Computed values

Q: What does r2SCAN give for Sr4As2ClBr (P2/m)?
A: The volume per atom is 32.3 Å³/atom.

Q: What does MACE-MPA-0 (machine-learned potential) give for monoclinic Ni3In4 (C2/m, no. 12)?
A: The volume per atom is 18.5 Å³/atom.

Task: estimate the r2SCAN result for monoclinic In3Au2Sb3P2 (C2/m, no. 12).
Answer: volume per atom 23.3 Å³/atom

Task: estimate the PBEsol result for monoclinic Hg3ZnS4 (Cm, no. 8).
Answer: volume per atom 23.7 Å³/atom